## NaAlSi (space group P4/nmm)
r²SCAN results
bulk modulus: 44 GPa

## orthorhombic K₂NaAlAs₂ (space group Ibam)
r2SCAN+rVV10 results
bulk modulus: 27 GPa

## NaEuS2 (space group R-3m)
r2SCAN+rVV10 results
bulk modulus: 44 GPa

## tetragonal Sr₂Mg₂Bi₂O (space group I4/mmm), non-spin-polarized
r2SCAN+rVV10 results
bulk modulus: 49 GPa

## orthorhombic La₂CoNiZn₂ (space group Pmc2₁)
PBE results
bulk modulus: 70 GPa

## hexagonal BaHgPb (space group P6̄m2)
r²SCAN results
bulk modulus: 33 GPa

## LiSrF3 (space group Pm-3m)
r²SCAN results
bulk modulus: 87 GPa

## monoclinic TlLuMg₃S₅ (space group P2/m)
r2SCAN+rVV10 results
bulk modulus: 67 GPa

## hexagonal TbB₂ (space group P6/mmm)
PBE results
bulk modulus: 162 GPa

## trigonal Na₂PdC₂ (space group P3̄m1)
r2SCAN+rVV10 results
bulk modulus: 52 GPa

## trigonal MoCrReB₆ (space group P3m1)
r²SCAN results
bulk modulus: 307 GPa

## cubic Li₂CdPb (space group F4̄3m)
r²SCAN results
bulk modulus: 36 GPa